First-principles data

1. IrSi3P2 (P1): DFT (r2SCAN) (remark: signs depend on the cell's orientation) Pockels coefficient r43 -0.14 pm/V, Pockels coefficient r51 -0.11 pm/V, Pockels coefficient r32 -0.10 pm/V, Pockels coefficient r42 -0.09 pm/V, Pockels coefficient r13 0.06 pm/V, Pockels coefficient r23 0.04 pm/V